Computed values

Na3InCl6 in Cmcm by r2SCAN+rVV10 => ρ 2.54 g/cc, energy relative to competing phases 20 meV per atom, cohesive energy per atom 3.25 eV/atom
NaRhGeO4 in P4122, tetragonal, ion: Na, by: vacancy, directions: 1 by a learned potential (on structures that it relaxed and DFT didn't) => vacancy-mediated Na migration barrier (MLIP) 0.12 eV
Cs2FeH5 in Cm, monoclinic by DFT-r2SCAN => ρ 3.82 g/cc, energy relative to competing phases 5 meV per atom, cohesive energy per atom 2.34 eV/atom
YH2BO4 in Fdd2, orthorhombic by r2SCAN+rVV10 => ΔHf -2.52 eV/atom
Ca2HfO4 in Pbam by r2SCAN+U => ρ 5.84 g/cc, energy relative to competing phases 3 meV per atom
PbMgF6 in R-3, rhombohedral by DFT-HSE06 => theoretical bandgap energy 5.43 eV
YSnGe in Cmcm, orthorhombic by DFT-r2SCAN => total magnetic moment per atom 0.00 μB/atom
Th3Ge2Se2 in Fdd2, orthorhombic by r2SCAN+rVV10 => mean atomic volume 25.3 Å³ per atom
MgAlV3N5 in P3m1, trigonal by DFT-r2SCAN => mean atomic volume 8.6 Å³ per atom
CsPbBr3 in P63/mmc by HSEsol => theoretical Eg (direct) 3.85 eV, ρ 4.85 g/cc, energy relative to competing phases 37 meV per atom; vs measured: CsPbBr3 (orthorhombic, Pnma): density = 4.87 g/cm³ (300 K)
CsBr2F in Pmmm by r2SCAN+rVV10 => ΔHf -1.46 eV/atom
Li5Yb2PbBi2 in I4mm, tetragonal by r2SCAN+rVV10 => ρ 7.46 g/cc, energy relative to competing phases 19 meV per atom, cohesive energy per atom 2.75 eV/atom, DOS(EF) 0.84 per eV per atom
KLiB2O3F2 in R32, rhombohedral by DFT-r2SCAN => ΔHf -2.75 eV/atom
barium cerium oxide (BaCeO3) in Pm-3m, cubic by DFT-r2SCAN => ρ 6.16 g/cc, energy relative to competing phases 48 meV per atom, cohesive energy per atom 6.29 eV/atom; vs measured: BaCeO3 (tetragonal): density = 6.363 g/cm³
NaBa2TcH6 in Fm-3m, cubic by DFT-r2SCAN => ρ 4.90 g/cc, energy relative to competing phases -32 meV per atom, cohesive energy per atom 3.05 eV/atom
ZnFeBTe4O12 in I212121, orthorhombic by r2SCAN+U => ΔHf -1.44 eV/atom